DFT results

With DFT-r2SCAN, we obtain for fergusonite yttrium niobate a B0 of 150 GPa.

Calculations on La2Ir2Si in C2/c with DFT-r2SCAN yield a B0 of 110 GPa.

Calculations on Pt₂PdSi in Cmcm with DFT-r2SCAN yield a B0 of 219 GPa.

Calculations on L12 hafnium trialuminide with DFT-r2SCAN yield a B0 of 113 GPa.